DFT results

Formula, Space group, Case, Method, Remark, Result, experiment
CoFe, -, "(100) film, about 8 Å thick, with Ru for the outermost Fe", PBE, -, net magnetic moment μ 2.10 μB/atom, -
intermetallic Mo3Ru3Co, #160, "(11-20) slab, thickness t = 4.0 Å", PBEsol, -, WF 4.24 eV, -
intermetallic Ba3Sr, #225, "(110) slab, thickness t = 6.8 Å", PBEsol, -, surface energy σ 0.36 J/m2, -
wurtzite magnesium telluride, -, "(10-10) slab, thickness t = 15.8 Å", r2SCAN, -, VBM depth below vacuum 6.07 eV, -
Mg2Cd3ZnTe6 (magnesium cadmium zinc telluride), #3, -, HSE03, -, calculated widest DOS gap near the Fermi level E_F 1.761 eV; calculated ε(lowest unoccupied) − ε(highest occupied) 1.761 eV, -
TiTaO4 (titanium tantalum oxide), #14, -, r2SCAN, -, net magnetic moment μ 0.17 μB/atom, -
Hf2SnS6, P-1, -, rev-vdW-DF2, -, calculated energy gap 0.60 eV, -
MoS2Te2W, #187, "neutral Te-on-Mo antisite (Te_Mo), 24-atom cell, chemical potentials of the pure elements", PBE+D3(BJ), -, defect formation energy 3.79 eV, -
SnSi2Ge3, P3m1, "P substituting for Ge (next to 1 Ge and 3 Sn), 1 in 12", PBE, -, lattice parameter a 4.092 angstrom; c-axis lattice parameter 10.09 angstrom; mean distance between the dopant and its 4 nearest neighbours 2.550 angstrom; volumetric strain based on volume per atom -0.780 %, -
TaNbC2 (tantalum niobium carbide), #1, "Ti incorporated on the Nb sublattice (Ti_Nb) (site 2 of 3), substituted fraction x = 1/6", r2SCAN, -, energy of substitution -0.94 eV, -
L10 FeNi, #123, -, LDA, -, enthalpy of formation -0.04 eV per atom, -
GaAlO3 (gallium aluminum oxide), #148, "(11-20) slab, thickness t = 4.9 Å", PBE, -, average distance from each atom to its closest neighbor 1.845 angstrom; slab thickness between the outermost nuclei 4.250 angstrom; shortest nearest-neighbor distance 1.764 angstrom, -
wurtzite aluminum arsenide, #186, "(11-20) slab, thickness t = 10.1 Å", PBEsol, -, VBM depth below vacuum 5.46 eV, AlAs (F-43m): ionisation energy 6 eV
hcp iridium, -, "(10-10) slab, thickness t = 11.9 Å", WC, -, average DOS within approximately ±0.2 eV of the Fermi level 1.405 states/eV per atom, -
HfZrCl8 (hafnium zirconium chloride), #3, -, PBE, doubtful: it includes the strain energy of another functional's geometry, mixing enthalpy with respect to P2/c HfCl4 and P2/c ZrCl4 -0.116 meV atom⁻¹, -
CdN2Si, #160, -, PBEsol, -, lattice parameter a 3.130 angstrom; c-axis lattice parameter 17.12 angstrom; mass density 5.782 g/cm³; average distance from each atom to its closest neighbor 1.831 angstrom; shortest nearest-neighbor distance 1.631 angstrom, -
BLaNNi, #129, "(001) slab, thickness t = 7.4 Å", r2SCAN, -, average DOS within approximately ±0.2 eV of the Fermi level 0.557 states/eV per atom, -
BiCuSeTe, #26, "(010) slab, thickness t = 13.1 Å", PBE, -, surface energy σ 0.13 J/m2, -
Ga5N2Sb2As, C2, -, MACE-MPA-0 (machine-learned potential), -, aggregate shear-wave velocity V_S 2.090 km s⁻¹; θ_D from elastic constants 256.2 K, -
In6SSe4Te, #8, "isolated sheet, number of layers: 1", PBE+D3(BJ), -, harmonic mean of the directional hole effective masses 0.301 m_e, -
Ge2HfN8Si2Sn, #1, -, PBEsol, -, highest Γ-point phonon frequency of the simulation cell 913.1 cm^-1; mixing enthalpy with respect to Cc SnGeSiN4 and Cc HfGeSiN4 18.77 meV atom⁻¹; harmonic mean of the directional hole effective masses 1.956 m_e, -
intermetallic TaNiAl2, #119, "(100) slab, thickness t = 9.4 Å", PBE, -, average DOS within approximately ±0.2 eV of the Fermi level 0.709 states/eV per atom, -
zircon-type lanthanum orthophosphate, -, "Cl incorporated on the O sublattice (Cl_O), substituted fraction x = 1/24", r2SCAN+D3(BJ)-ATM, -, net magnetic moment of the simulation cell (spin only) 1 μ_B; maximum local spin moment 0.123 μ_B, -
In6NP5, #3, -, AM05, -, calculated ε(lowest unoccupied) − ε(highest occupied) 0.025 eV, -
high-temperature clinopyroxene CrLiO6Si2, -, "neutral Si-on-Cr antisite (Si_Cr), 40-atom supercell", r2SCAN, -, net magnetic moment of the simulation cell (spin only) 10 μ_B; maximum local spin moment 3.063 μ_B, -
AlBNP, #187, "Ti incorporated on the Al sublattice (Ti_Al), 12.5% Ti-doped, at a (0001) biaxial strain of +1.5% (ordered structure's axes)", PBE+D3(BJ), -, lattice parameter a 3.208 angstrom; c-axis lattice parameter 6.243 angstrom; mean distance between the dopant and its 3 nearest neighbours 1.900 angstrom; volumetric strain based on volume per atom -3.156 %, -
CoPt2NiSi2 (cobalt platinum nickel silicide), #160, "Zn incorporated on the Si sublattice (Zn_Si) (next to 1 Co, 3 Ni and 3 Pt), 25% Zn-doped", r2SCAN, -, average DOS within approximately ±0.4 eV of the Fermi level 0.452 states/eV per atom; spin polarisation near the Fermi level -21.84 %; net magnetic moment of the simulation cell (spin only) 2.12 μ_B; maximum local spin moment 1.236 μ_B, -
HfS2Se2Sn, #1, -, TPSS, doubtful: it includes the strain energy of another functional's geometry, mixing enthalpy with respect to Pc HfSnS4 and Pc HfSnSe4 15.02 meV atom⁻¹, -
intermetallic CoNiAl2, #26, "(010) slab, thickness t = 14.8 Å", r2SCAN, doubtful: it includes the strain energy of another functional's geometry, surface energy σ 2.14 J/m2, -
MnP-type vanadium arsenide, -, "(001) slab, thickness t = 12.5 Å", PBE, -, average DOS within approximately ±0.2 eV of the Fermi level 0.850 states/eV per atom, -
FeCoB (iron cobalt boride), #69, -, r2SCAN, -, net magnetic moment μ 1.19 μB/atom, -
Zr2TiPtSi4 (zirconium titanium platinum silicide), #6, "Nb incorporated on the Zr sublattice (Nb_Zr) (15-fold site), 25% Nb-doped", PBE, -, average DOS within approximately ±0.4 eV of the Fermi level 0.534 states/eV per atom, -